First-principles data

K1 Lu1 Te2 [P6_3/mmc, #194] was studied in MACE-MPA-0 (machine-learned potential), where its formation energy equals -1.37 eV/atom.